DFT results

Task: estimate the DFT-PBEsol result for Ga₅P₄As (space group R3m) (+1.5% [0001]/[11̄00] shear strain).
Answer: total energy per atom referenced to zero strain 0.667 meV per atom and shear component of the stress tensor 0.668 GPa

Q: What does vdW-DF-C09 give for wurtzite GaP (space group P63mc) (+2.4% uniaxial strain along [11-20])?
A: The total energy per atom referenced to zero strain is 4.753 meV per atom and the uniaxial tensile stress (negative in compression) is 2.998 GPa.

Task: estimate the DFT-PBEsol result for Sn₃Ge₃N₈ (space group P6̄) (biaxial ε_∥ = -1%, (0001) plane).
Answer: total energy per atom referenced to zero strain 2.081 meV per atom and average in-plane stress (tensile positive) -2.197 GPa

Q: What does PET-OMat-S (machine-learned potential) give for BaSr₂Ti₃O₉ (space group P4/mmm) (under biaxial strain of +1.6% in the (001) plane, other dimensions fixed)?
A: The total energy per atom referenced to zero strain is 7.559 meV per atom and the average in-plane stress (tensile positive) is 5.772 GPa.

Q: What does rigid-ion Morse (force field) give for magnesium metagermanate (MgGeO₃) (space group R32) (biaxial ε_∥ = +2.4%, (0001) plane)?
A: The total energy per atom referenced to zero strain is 13.52 meV per atom and the average in-plane stress (tensile positive) is 8.858 GPa.

Q: What does SevenNet-l3i5 (machine-learned potential) give for niobium(IV) oxide (NbO₂) (space group C2/m) (biaxial ε_∥ = +2.4%, (100) plane)?
A: The total energy per atom referenced to zero strain is 8.255 meV per atom and the average in-plane stress (tensile positive) is 4.082 GPa.

Task: estimate the MACE-MPA-0 (machine-learned potential) result for SnSiO4 (space group P21) (+1.5% uniaxial strain along [001], other dimensions held).
Answer: total energy per atom referenced to zero strain 0.574 meV per atom and uniaxial tensile stress (negative in compression) 0.672 GPa

Q: What does MACE-MPA-0 (machine-learned potential) give for an atomically thin sheet of ScSbSe₂Te (both in-plane lattice constants changed by +2%)?
A: The total energy per atom referenced to zero strain is 6.010 meV per atom and the average in-plane stress (tensile positive) is 1.620 N/m.

Task: estimate the PET-OMat-S (machine-learned potential) result for Ti2NbN3 (space group I4/mmm) (+2.25% biaxial strain in the (001) plane).
Answer: total energy per atom referenced to zero strain 17.74 meV per atom and average in-plane stress (tensile positive) 11.85 GPa

Q: What does DFT-PBE give for cubic perovskite potassium metaniobate (+0.75% [001]/[110] shear strain)?
A: The total energy per atom referenced to zero strain is 0.220 meV per atom and the shear component of the stress tensor is 0.704 GPa.

Q: What does DFT-PBE give for Sn5Ge3Si2 (space group Cm) (-0.5% biaxial strain in the (001) plane)?
A: The total energy per atom referenced to zero strain is 0.498 meV per atom and the average in-plane stress (tensile positive) is -0.489 GPa.

Task: estimate the GFN1-xTB (tight binding) result for C3Si2 (space group R3m) (-1% biaxial strain in the (11-20) plane).
Answer: total energy per atom referenced to zero strain 3.133 meV per atom and average in-plane stress (tensile positive) -4.983 GPa

Task: estimate the DFT-PBE result for TiSnS₄ (space group Imma) (under biaxial strain of -4.5% in the (001) plane, other dimensions fixed).
Answer: total energy per atom referenced to zero strain 32.03 meV per atom and average in-plane stress (tensile positive) -5.421 GPa

Task: estimate the PET-OMAD-S (machine-learned potential) result for TiWO₅ (space group Amm2) (biaxial ε_∥ = -1.2%, (001) plane).
Answer: total energy per atom referenced to zero strain 5.971 meV per atom and average in-plane stress (tensile positive) -6.285 GPa

Q: What does MACE-MPA-0 (machine-learned potential) give for CuPt-type InGaAs₂ (biaxial ε_∥ = +2%, (0001) plane)?
A: The total energy per atom referenced to zero strain is 6.937 meV per atom and the average in-plane stress (tensile positive) is 2.015 GPa.

Task: estimate the MACE-MPA-0 (machine-learned potential) result for zirconium diphosphide (ZrP₂) (space group Pnma) (ε = +3% along [010], all other strain components zero).
Answer: total energy per atom referenced to zero strain 9.998 meV per atom and uniaxial tensile stress (negative in compression) 6.421 GPa